According to harmonic transition-state theory on optB88-vdW//rev-vdW-DF2, the reaction TaBr* → Ta* + Br* on N-terminated ε-TaN(10-11) (remark: the same calculation in rev-vdW-DF2 missed its lab check on barriers) has a log10 of the forward rate constant in s⁻¹ (200 °C) of 6.6, a log10 of the forward rate constant in s⁻¹ (300 °C) of 7.7, a log10 of the forward rate constant in s⁻¹ (400 °C) of 8.4 and a log10 of the backward rate constant in s⁻¹ (300 °C, per site at unit coverages) of 11.1.
At the ωB97X-D3(BJ) level, gaseous MgCl(OEt) (name: chloro(ethoxo)magnesium) shows a Mg-Cl distance of 2.176 Å, a Mg-O distance of 1.754 Å and a Cl-Mg-O angle of 179 degrees.
At the PBEsol level, antipolar orthorhombic ZrO2 (space group Pbca) in which lanthanum and aluminum substitute for 3.12% and 3.12% of the cations, respectively, and 1.56% of the oxygen sites are left empty to compensate (cell and ions relaxed to zero stress, single Zr30LaAlO63 SQS cell) (remark: not checked against measurements) shows a shortest edge of the pseudocubic cell of 5.023 Å, a middle edge of the pseudocubic cell of 5.079 Å and a longest edge of the pseudocubic cell of 5.241 Å.
At the B2GP-PLYP-D3(BJ)//ωB97X-D3(BJ) level, dissociative ionization of gaseous IrH(PF3)3 into Ir(PF3)3 + H⁺ + 2 e⁻ by electron impact (remark: not checked against measurements) shows a thermochemical threshold energy at 0 K of 17.04 eV.
At the ωB97M-V with measured sublimation enthalpies level, the reaction Ru(PF3)5(g) + 15/2 N2H4(g) → Ru(s) + 15/2 N2(g) + 5 PH3(g) + 15 HF(g) (remark: this method missed its lab check) shows a reaction enthalpy at 298 K of 3.89 eV.
According to r2SCAN+rVV10, HfI4 adsorbed on a full inhibitor layer of pyridine (bound by pyridine → C5H4N* + ½ H2; 4.7 per nm²) on clean (110) facet of W (1.48 nm² surface unit cell) has a shortest distance from the molecule's I to an inhibitor's H of 3.13 Å, a height of the precursor's Hf above the undisturbed layer's top heavy atom of 3.9 Å and a net Bader charge of the adsorbed molecule of -0.12 e.
At the r2SCAN+rVV10 level, one H atom on free-standing graphene with a six-atom hole (one ring) whose 6 rim atoms are replaced by N (where it lands) shows a distance from the sheet's mid-plane of 0.00 Å, a Bader charge of H of 0.55 e, a magnetic moment in the PAW sphere of H of 0.00 μB, a shortest distance from the guest H to the sheet's N of 1.02 Å and a largest displacement of an atom of the sheet of 0.06 Å.
According to r2SCAN, an O atom (bonded to 1 In, 1 Ga and 2 Zn; 3.70 Å from the defect) at interstitial H (charge -1; as H on metal; nearest metals Ga at 1.6 Å, Zn at 1.7 Å, Ga at 3.1 Å, Ga at 3.1 Å and Ga at 3.1 Å) in a-InGaZnO4 at a low density of 5.53 g/cm³ (remark: not checked against measurements; a learned potential made the glass; usually not the lowest form at this charge; without the cell's charged background, about 0.2 eV higher per unit of positive charge; with the core hole its sign may differ) has an initial-state O 1s binding-energy shift (relative to its element's mean in the defect-free film) of 0.07 eV and an initial-state O 1s binding-energy shift (relative to the same atom without the defect) of 0.06 eV.
At the r2SCAN+rVV10 level, polar orthorhombic (Pca21) HfO2 with Al on 12.5% of the cation sites and compensating vacancies on 3.12% of the O sites, with the dopants clustered on neighbouring sites (stress-free, Hf28Al4O62 cell, single domain, axis 1 the long one and 3 along the polarization as counted from fluorite) shows a clamped-ion piezoelectric constant e33 of 0.52 C/m², an internal-strain part of the piezoelectric constant e33 of -2.02 C/m² and a clamped-ion elastic constant C33 of 446 GPa.
At the r2SCAN level, an O atom (bonded to 4 In; 3.93 Å from the defect) at an O vacancy holding two H (charge +2; as one H on metal and a hydroxyl; the missing O was bonded to 4 In; nearest metals In at 2.0 Å, In at 2.3 Å, In at 2.4 Å, In at 3.0 Å and In at 3.7 Å) in In2O3 (amorphous) (remark: not checked against measurements; a learned potential made the glass; without the cell's charged background, about 0.2 eV higher per unit of positive charge; with the core hole its sign may differ) shows an initial-state O 1s binding-energy shift (relative to its element's mean in the defect-free film) of 0.11 eV and an initial-state O 1s binding-energy shift (relative to the same atom without the defect) of -0.05 eV.
At the r2SCAN level, Cl substituting for Ni at the (011) twin boundary in MnP-type NiSi (3.01 solute atoms per nm²) shows a shortest Cl-Ni distance of 2.20 Å, a shortest Cl-Si distance of 2.23 Å, a Bader charge of the Cl solute of -0.83 e and an expansion normal to the boundary, relative to the clean one of 0.49 Å.
According to rev-vdW-DF2, an adlayer of CH on the Si termination of C54-structured TiSi2(111) (1.36 nm² surface supercell) (remark: the surface itself rearranges; at best metastable in rev-vdW-DF2) has a work function (12.5 per nm²) of 3.90 eV and a mean Bader charge per adsorbate (12.5 per nm²) of -1.66 e.
According to HSE06-D3(BJ)//r2SCAN+rVV10, the reaction O-H* + MoCl5 → O-MoCl4* + HCl at a full inhibitor layer of butanethiol (bound by BuSH + OH* → C4H9S* + H2O; 3.0 per nm²) on hydroxylated monoclinic ZrO2(-111), with 4.5 bridging OH per nm² (1.33 nm² cell) (remark: not checked against measurements; from a constrained structure, not a true saddle) has a transition-state energy (relative to the separated reactants) of -0.95 eV, an activation barrier (from the adsorbed state) of 1.71 eV and a shift of the transition-state energy by the inhibitor (inhibited less uninhibited surface, each at its best site) of 1.49 eV.
According to PBE0-D3(BJ)/SMD//B3LYP-D4, the aqueous reaction Si(NH2)3-NHSiH3 + NH2O⁻ (Si–N scission, SiN_x cluster model) (3 additional explicit water molecules, 1 M etchant, associative mechanism) (remark: this method missed its lab check; ωB97M-V's Si-N barriers are far below those from measured etch rates) has a Gibbs energy barrier at 25 °C (largest rise from the reactants or any minimum reached first) of 61.2 kJ/mol and a log10 of the Eyring rate per bond in s⁻¹ (25 °C, 1 mol/L of etchant) of 2.1.
According to r2SCAN+rVV10, rutile TiO2 with 1 Ge for Ti in 8 formula units ((001) film at -2% biaxial strain, space group C2/m, the ideal rutile cell's axes a ≤ b) (remark: not checked against measurements) has a lattice constant a of 4.473 Å, a lattice constant b of 4.473 Å, a lattice constant c of 2.986 Å, a volume per formula unit of 29.87 Å³ and a largest deviation of a cell angle from 90° of 0.2 degrees.
At the PBEsol level, (Ta, N) co-doped anatase TiO2 (1 Ta_Ti + 1 N_O in 8 f.u.) (most stable of the configurations tested, unstressed, monoclinic Cm) (remark: not checked against measurements) shows a calculated band gap of 1.50 eV.